DFT results

Pd/H/Ge(100)-(2×1) (single Pd adatom, one H per dimer atom) | r²SCAN+rVV10 (remark: the adatom is metastable, as it's lower once it enters or rearranges the surface) | d_min(adatom–Ge) at the lowest-energy adsorption site 2.41 Å | Δz from the clean surface's topmost atom, at the most stable binding site -2.06 Å | Bader charge at the lowest-energy site -0.21 e | adatom local spin magnetic moment, magnitude, by Hirshfeld analysis at the energetically most favorable site 0.00 μB